Computed values

Formula, Space group, System, Theory, Remark, γ_surf [J/m^2]
Ti4CoAl3, Cm, "(010) surface, 6.0 Å film", DFT (PBEsol), -, 1.9
Ti3W4, Fmm2, "(010) surface, 11.3 Å film", DFT (PBEsol), -, 2.8
RhCu4Zn5(110) surface, No. 123, 6.3 Å thick, DFT (r2SCAN), "doubtful: the cells may differ in a second way, such as a distortion that only some of them made, so their differences needn't come from the stated change", 1.4
Ag2BiSbSe4(110) surface, No. 74, 14.3 Å thick, DFT (r2SCAN), -, 0.3
BaMgAu2, R-3m, "(11-20) surface, 14.1 Å film", DFT (r2SCAN), -, 0.7
PdNi4S8(001) surface, No. 216, 9.4 Å thick, DFT (r2SCAN), -, 0.4
PtCu4Ga(11-20) surface, No. 164, 8.3 Å thick, DFT (PBEsol), -, 1.4
Na2SrO2(11-20) surface, No. 164, 9.4 Å thick, HISS+SOC, doubtful: it includes the strain energy of another functional's geometry, 1.0